First-principles data

With r2SCAN on HSE06 geometries, we obtain for the (B(Si)–S(C)) defect complex in 4H-SiC (P63mc) (4H polytype, charge 0, spin 1/2, on the hexagonal site of C and the hexagonal site of Si, about Cs symmetry, nucleus: C with 4 Si at 1.84 to 1.89 Å, 1.84 Å from the atom with the most spin) (remark: the cell is far too small for this state; sensitive to the k-mesh; rough, as it's sensitive to the k-mesh; in a test radical the isotropic part was over 25% off the all-electron value) an A_iso(¹³C) of 39.7 MHz and an axial component b of the carbon-13 hyperfine tensor (A∥ = a + 2b) of -0.59 MHz.